Computed values

At the LAK on r2SCAN geometries level, an O atom (neighbours Ga at 1.83 Å (which has 3 O), Zn at 1.99 Å (4 O), In at 2.11 Å (5 O); 2.91 Å from the defect) at an O vacancy (charge +1; the missing O was bonded to 1 In, 1 Ga and 2 Zn; nearest metals Ga at 1.9 Å, Zn at 2.0 Å, Zn at 2.3 Å, In at 2.5 Å and Zn at 3.0 Å) in amorphous InGaZnO4 cooled from the melt at 3 K/ps (remark: a learned potential made the glass; this form is never the stable one in HSE06) shows a N_s↑ − N_s↓ in the atom's PAW sphere of 0.007 electrons and a p spin population ρ_p inside the atom's PAW sphere of 0.072 electrons.